r2SCAN on r2SCAN+rVV10 geometries gives a surface Ir atom (bonded to H and 9 Ir; 1.2 Å below the adsorbate-free surface's top heavy atom) beside reacted AlH3(NMe3) (split into C3H11AlN (on Ir and O) and H (on Ir)) on Ir(111) with a quarter monolayer of O adsorbed at fcc hollows in a (2×2) pattern (coverage 0.98 × 10¹⁴ cm⁻²) (remark: other products may be lower) an initial-state Bader charge of Ir (no core hole) of -0.01 e and a final-state Bader charge of Ir, including the core-hole charge of -0.20 e.
DFT (r2SCAN) predicts that an extra Ir atom in amorphous Ga2O3 (charge 0, mean over cells' lowest sites) (remark: a learned potential made the glass; charge or spin leaves the guest in some cells) has a net Bader charge of Ir of 0.55 e and a net spin moment of 1 μ_B.
DFT (r2SCAN) gives interstitial Ir (Ir$_{\mathrm{i}}$) in TiSi$_{2}$ (titanium disilicide) in Cmcm an Ir Bader charge of -3.60 e, an Ir magnetic moment of 0 μ_B, a relaxation volume of 26.8 Å^3, a shortest Ir-Si interatomic distance of 2.22 Å and a shortest Ir-Ti interatomic distance of 2.80 Å.
DFT (r2SCAN) gives vacancy-assisted Ir migration in ZrSi$_{2}$ (zirconium disilicide) in Cmcm (substitutional on the Si site, bound to V_Si, lattice parameters c < a < b) a QTAIM (Bader) net atomic charge of Ir at the saddle point of -1.88 e, an Ir magnetic moment at the saddle point of 0 μ_B, a defect relaxation volume in the saddle-point configuration of 0.3 Å^3, a nearest iridium-silicon distance at the transition state of 2.31 Å and a nearest iridium-zirconium distance at the transition state of 2.78 Å.
DFT (r2SCAN) predicts that an extra Ir atom in amorphous Na2Si2O5 (charge 0, mean over cells) (remark: a learned potential made the glass) has a Q$_{Bader}$(Ir) at the saddle point of the migration path of -0.23 e, a total magnetic moment at the transition state of migration of 1 μ_B, a nearest-neighbor distance of Ir at the transition state of migration of 2.00 Å and an E$_{strain}$ of the glass (transition state of migration) of 3.04 eV.
DFT (r2SCAN) gives Ir at the Al position (Ir$_{\mathrm{Al}}$) in RhAl (rhodium aluminide) in Pm$\bar{3}$m an Ir Bader charge of -0.76 e, an Ir magnetic moment of 0 μ_B, a relaxation volume of 3.7 Å^3, a shortest Ir-Rh interatomic distance of 2.66 Å and a shortest Ir-Al interatomic distance of 2.90 Å.
DFT (r2SCAN) predicts that Ir interstitial in a-HfO$_{2}$ (q = 0 e, averaged over the simulation cells) (remark: a learned potential made the glass) has a Q$_{Bader}$(Ir) at the saddle point of the migration path of 0.06 e and an E$_{strain}$ of the glass (transition state of migration) of 2.07 eV.
DFT (r2SCAN) gives Ir migration by the interstitial mechanism in Ta2C in P-3m1 a net atomic charge of Ir from Bader analysis, lowest-energy state of -2.03 e, a μ(Ir) in the lowest-energy state of 0 μ_B, a ΔV$_{rel}$ (ground state) of 20.9 Å^3 and a minimum Ir-Ta distance in the ground state of 2.32 Å.